Compound; Space group; Theory; Result; measured
CaAs2P; P-1, #2; HSE06 hybrid DFT; "theoretical least direct gap 0.26 eV; theoretical band gap with spin-orbit coupling 0.26 eV"; -
orthorhombic iron disilicide; -; r2SCAN meta-GGA; theoretical least direct gap 1.02 eV; smallest direct gap = 0.87 eV (β, single crystal, 300 K, p-type, from fit to temperature dependence, optical absorption)